Within HSEsol, Al2GeTe (P-4m2) is found to have a high-frequency dielectric constant of 9.96, a lowest optical phonon frequency at Γ of 77 cm⁻¹ and a highest optical phonon frequency for q → 0 including the nonanalytic term of 399 cm⁻¹. InSmS3 (Pnma) was studied in r²SCAN, where its high-frequency dielectric constant equals 8.45. Cr3InMn2Se8 (R-3m) was studied in HSE06, on the structure from r²SCAN, where its high-frequency dielectric constant equals 8.50. ordered BaHf0.125Ti0.875O3 (I4mm) was studied in r²SCANh, where its high-frequency dielectric constant equals 5.02, its lowest optical phonon frequency at Γ equals -181 cm⁻¹ and its highest optical phonon frequency for q → 0 including the nonanalytic term equals 818 cm⁻¹.